First-principles data

| crystal | space group | system | theory | remark | result |
|---|---|---|---|---|---|
| orthorhombic GeN$_{2}$Zn | - | - | SevenNet-0 (machine-learned potential) | - | enthalpy of formation -0.24 eV atom⁻¹ |
| monoclinic BaCa$_{3}$N$_{2}$Sb$_{2}$Zn$_{2}$ | Pm | - | mTASK | - | theoretical band-gap energy 1.17 eV |
| tetragonal CN$_{4}$NbTi$_{4}$ | I4/mmm | neutral Ti$_{\mathrm{Nb}}$, 50-atom simulation cell, with respect to the elemental phases | r2SCAN meta-GGA | - | ΔE$_{f}$ -1.29 eV |
| Ga3PAs2 | Cmc21 | - | r2SCAN meta-GGA | - | theoretical smallest valence-to-conduction band gap at the same k-point 1.201 eV |
| orthorhombic Cu$_{2}$FeSe$_{4}$Si | Fmm2 | - | DFT (PBEsol) | - | unit-cell edge length a 7.740 Å; lattice parameter b 7.745 Å; lattice constant c 10.86 Å |
| triclinic CdHg$_{7}$S$_{3}$Te$_{5}$ | P1 | - | HSE12 | - | theoretical widest DOS gap near the Fermi level E$_{F}$ 0.349 eV; theoretical occupied-unoccupied gap 0.349 eV |
| SrCa3Pt | Pm-3m | - | r2SCAN+SOC | - | enthalpy of formation -0.45 eV atom⁻¹ |
| orthorhombic SSe | P2$_{1}$2$_{1}$2$_{1}$ | Te$_{\mathrm{Se}}$ (site 2 of 2), 1 out of 16 | MACE-MPA-0+D3(BJ) (machine-learned potential) | - | energy of substitution 0.14 eV |
| monoclinic NiPd$_{2}$Te$_{4}$(010) slab | C2/m | film 10.2 angstroms in thickness | HSE06 hybrid DFT | - | N(E) within ~0.2 eV of E$_{F}$ 0.453 states/eV per atom |
| tetragonal CoFeSb$_{2}$Ti$_{2}$(110) slab | I$\bar{4}$2d | film 8.3 angstroms in thickness | r2SCAN meta-GGA | doubtful | ionization energy 4.26 eV |
| cubic MgPtSn | F$\bar{4}$3m | - | r2SCAN meta-GGA | - | N(E) within ~0.4 eV of E$_{F}$ 0.408 states/eV per atom |
| HP2-S$_{2}$Si | P2$_{1}$/c | Re$_{\mathrm{Si}}$ (site 3 of 3), 1 out of 12 | r2SCAN+D3(BJ) | doubtful | theoretical widest DOS gap near the Fermi level E$_{F}$ 0.987 eV |